First-principles data

| crystal | system | functional | remark | transition level below conduction band (+1/-1) [eV] |
|---|---|---|---|---|
| substitutional chlorine impurity (Cl_O) in amorphous InGaZnO4 | at an O site originally bonded to Zn at 1.91 Å, In at 2.16 Å, In at 2.16 Å, In at 2.29 Å | HISS | a learned potential made the glass; not checked against measurements; one site in one model; one of its charges may have a lower form | -0.79 |